DFT results

Task: estimate the GGA-PBEsol result for ordered In0.75Ga0.25P0.75As0.25 (R3m, No. 160) (under biaxial strain of +2% in the (0001) plane).
Answer: strain-induced change in total energy 7.894 meV/atom and mean biaxial stress (tension positive) 2.531 GPa

Q: What does rigid-ion Morse (force field) give for K2NiF4-type distrontium stannate (I4/mmm, No. 139) (under biaxial strain of +1.2% in the (100) plane)?
A: The strain-induced change in total energy is 3.100 meV/atom and the mean biaxial stress (tension positive) is 2.686 GPa.

Q: What does PET-MAD-S 1.6 (machine-learned potential) give for Ta2O5 (Cmmm) (-1.5% biaxial strain in the (010) plane, other dimensions held)?
A: The strain-induced change in total energy is 11.37 meV/atom and the mean biaxial stress (tension positive) is -9.131 GPa.

Q: What does PET-OMat-S (machine-learned potential) give for the In-Sn compound In5Sn (C2/m, No. 12) (under biaxial strain of +1.5% in the (010) plane)?
A: The strain-induced change in total energy is 2.217 meV/atom and the mean biaxial stress (tension positive) is 0.792 GPa.